Calculated properties

Task: estimate the HSE06 hybrid DFT result for polar orthorhombic (Pca21) Hf0.5Zr0.5O2 with W on 12.5% of the cation sites and compensating vacancies on 6.25% of the cation sites (stress-free, one quasi-random Zr14Hf12W4O64 cell, single domain, axis 1 the long one and 3 along the polarization as counted from fluorite) (remark: not checked against measurements; the polar phase is strongly distorted).
Answer: piezoelectric constant e31 -2.41 C/m², piezoelectric constant e32 -1.15 C/m², piezoelectric constant e15 -0.39 C/m² and piezoelectric constant e24 0.08 C/m²

Task: estimate the r²SCAN+rVV10 result for a •Si≡O_3 centre near the Si(001)/SiO2 interface (model 4) (3.3 Å into the amorphous SiO2 from interface 1, total charge 0, reaction: Si• + H2 → Si-H + H) (remark: one path at one site in one model; the same calculation in HSE06 missed its lab check).
Answer: energy of the initial state relative to the neutral dangling bond alone and H2 in the gas -0.02 eV, energy of the transition state relative to the neutral dangling bond alone and H2 in the gas 0.49 eV and reaction energy from separated reactants to separated products 0.41 eV

Q: What does DFT (PBEsol) give for a (111) superlattice composed of the perovskites SrTiO3 and SrSnO3 (3 and 1 cation planes in turn, stress-free, space group C2/m, pseudocubic axes a ≤ b ≤ c) (remark: not checked against measurements; its symmetry isn't settled)?
A: The lattice constant a is 3.915 Å, the lattice constant b is 3.935 Å, the lattice constant c is 3.935 Å, the volume per formula unit is 60.61 Å³, the mean bond angle at the anions that join octahedra is 166.8 degrees and the largest deviation of a cell angle from 90° is 0.3 degrees.

Q: What does HSE06 on r²SCAN geometries give for an In atom (bonded to 5 O; to 6 O without the defect; 2.51 Å from the defect) at an O vacancy (charge +2; the missing O was bonded to 2 In and 2 Zn; nearest metals Zn at 2.1 Å, In at 2.4 Å, In at 2.5 Å, Zn at 2.5 Å and In at 3.2 Å) in a-InGaZnO (In:Ga:Zn = 3:1:2) (remark: such values missed their lab check, which had only other elements; a learned potential made the glass; the sign means little, as η is near 1)?
A: The quadrupole coupling C_Q of ¹¹⁵In is -254 MHz.